{"compound": "Pd6Hg2B", "space_group": "Fm-3m, no. 225", "method": "r2SCAN", "V/N [Å^3/atom]": 15}
{"compound": "LiSc2Os", "space_group": "Fm-3m, no. 225", "method": "r2SCAN+rVV10", "magnetic moment per atom [Bohr magnetons per atom]": 0.0}
{"compound": "Ba8Zr3Sb4O24", "space_group": "P-3m1", "method": "derived from a search for surface states (r2SCAN)", "fraction of the bulk semilocal band gap retained at the surface [%]": 91}
{"compound": "Sc3SiSe2", "space_group": "Immm, no. 71", "system": "(0 1 0) slab", "method": "r2SCAN", "remark": "on (010), next to Sc and Si", "E_a(H2(g) dissociative adsorption, r2SCAN) [eV]": 0.557, "DFT-r2SCAN reaction barrier for H2 dissociation from the adsorbed molecular precursor [eV]": 0.74, "r2SCAN saddle-point energy for H2 dissociation [eV]": 0.56, "adsorption energy ΔE_ads of H2 dissociated into neighboring fragments, calculated with r2SCAN [eV]": 0.49}
{"compound": "ordered Sr3Hf0.125Ti0.875O5", "space_group": "I-4m2, no. 119", "method": "r2SCANh", "ρ [g/cm3]": 4.95, "energy above the convex hull of competing phases [meV atom⁻¹]": 89}
{"compound": "ordered Sb2Se2.25S0.75", "space_group": "P-1, no. 2", "system": "Ni_Sb defect", "method": "r2SCAN+rVV10, against HSE06's band edges", "donor depth below E_c [eV]": 1.39, "acceptor ionization energy [eV]": 0.39, "deepest defect level measured from the nearest band edge [eV]": 0.39}
{"compound": "NaIr2O6", "space_group": "P-31m", "method": "r2SCAN", "V/N [Å^3/atom]": 13}
{"compound": "LiNd2Si2", "space_group": "P4/mbm, no. 127", "system": "(3 1 0) slab", "method": "r2SCAN", "WF [eV]": 3.3}
{"compound": "HgGeSe", "space_group": "P21/m, no. 11", "method": "HSE06", "calculated band gap [eV]": 0.0}
{"compound": "LaSb3O9", "space_group": "P21/m, no. 11", "method": "r2SCAN", "G-modulus [GPa]": 85, "Young's modulus (Y) [GPa]": 212}
{"compound": "Ca5Ni9As7", "space_group": "P-6, no. 174", "system": "(12-30) slab, spin polarization neglected", "method": "r2SCAN", "remark": "perhaps lowered by a distortion", "specific surface energy [J m⁻²]": 0.9}
{"compound": "CaGe4O9", "space_group": "P321, no. 150", "system": "(21-31) slab", "method": "r2SCAN", "remark": "perhaps lowered by a distortion", "specific surface energy [J m⁻²]": 1.1}
{"compound": "FeSi23O48", "space_group": "C2", "method": "r2SCAN", "ρ [g/cm3]": 2.66, "energy above the convex hull of competing phases [meV atom⁻¹]": 22, "cohesive energy E_c [eV/atom]": 6.38}
{"compound": "K2PbBe2F8", "space_group": "R-3m", "system": "(0001) surface", "method": "r2SCAN+rVV10", "remark": "the crystal distorts in a learned potential", "χ (semilocal DFT) [eV]": -0.05, "ionization energy (IE) calculated with a semilocal XC functional [eV]": 6.04}
{"compound": "MgRh2Ge", "space_group": "Fm-3m, no. 225", "method": "r2SCAN", "bulk modulus B [GPa]": 183}
{"compound": "Ag2CdGeTe2Se2", "space_group": "C2, no. 5", "method": "HSE06", "calculated smallest valence-to-conduction band separation at the same k-point [eV]": 0.72}
{"compound": "ZnSnF4", "space_group": "P-1, no. 2", "method": "r2SCAN+rVV10", "ρ [g/cm3]": 5.47, "energy above the convex hull of competing phases [meV atom⁻¹]": 13, "cohesive energy E_c [eV/atom]": 3.97}
{"compound": "HfZr4N", "space_group": "P63/mmc, no. 194", "method": "r2SCAN", "ρ [g/cm3]": 7.81, "energy above the convex hull of competing phases [meV atom⁻¹]": 62, "cohesive energy E_c [eV/atom]": 6.30, "electronic DOS g(E_F) [per eV per atom]": 0.84}
{"compound": "Cs2Zn3SnP4", "space_group": "Cm", "method": "the study of doping limits (r2SCAN+rVV10, against HSE06's band edges)", "n-type doping limit below the conduction band minimum [eV]": -0.03, "p-type doping limit above the VBM [eV]": 0.03}
{"compound": "AgHg2AlS4", "space_group": "I-42m", "method": "r2SCAN", "magnetic moment per atom [Bohr magnetons per atom]": 0.0}
{"compound": "LiMn2N3", "space_group": "Cmc21, no. 36", "system": "(0 0 1) slab", "method": "r2SCAN", "non-dissociative H2 adsorption energy with the r2SCAN functional [eV]": -0.05}
{"compound": "TiTaN", "space_group": "P-3m1, no. 164", "method": "r2SCAN", "V/N [Å^3/atom]": 13}
{"compound": "CuZn2GaTe4", "space_group": "I-42m, no. 121", "system": "neutral V_Cu defect, in the copper-rich limit", "method": "r2SCAN", "ΔE_f [eV]": 0.4}
{"compound": "CaRuSi", "space_group": "P4/nmm, no. 129", "system": "(0 0 1) slab", "method": "r2SCAN", "specific surface energy [J m⁻²]": 0.4}